1. (010) orthorhombic Er3Ru2GaGe2 surface (space group Cmc21, #36): RPBE adsorption energy of N by RPBE -0.52 eV
2. (100) A15 Mo3Ga surface (space group Pm-3n, #223), slab: large: RPBE adsorption energy of N by RPBE -1.35 eV, adsorption energy of O by RPBE -1.36 eV, adsorption energy of N less that of O by RPBE 0.01 eV
3. (101) monoclinic Mo10As7 surface (space group Pm, #6), slab: large: RPBE adsorption energy of N by RPBE -1.49 eV, adsorption energy of O by RPBE -1.23 eV, adsorption energy of N less that of O by RPBE -0.26 eV
4. (210) orthorhombic Sc2SnO surface (space group Pnma, #62): RPBE adsorption energy of N by RPBE -1.20 eV
5. (111) orthorhombic La2SnBi surface (space group Cmcm, #63): RPBE adsorption energy of N by RPBE -1.08 eV
6. (210) monoclinic HfTaSi2 surface (space group P21/m, #11): RPBE adsorption energy of N by RPBE -0.83 eV
7. Ca8Y2Ni16GeSi3 (space group P21/c), (100) surface: RPBE adsorption energy of N by RPBE -0.69 eV
8. (100) rock-salt baria surface (space group Fm-3m, #225): RPBE adsorption energy of N by RPBE 2.59 eV
9. (10-110) rhombohedral Ti5CN4 surface (space group R-3m, #166): RPBE adsorption energy of N by RPBE 0.16 eV
10. (061) orthorhombic Ba4GeO3 surface (space group Cmcm, #63): RPBE adsorption energy of N by RPBE 0.10 eV
11. (112) tetragonal Li2PuGe2 surface (space group I4/mmm, #139): RPBE adsorption energy of N by RPBE -0.33 eV
12. (110) orthorhombic Li4CaZn surface (space group Cmmm, #65): RPBE adsorption energy of N by RPBE -1.19 eV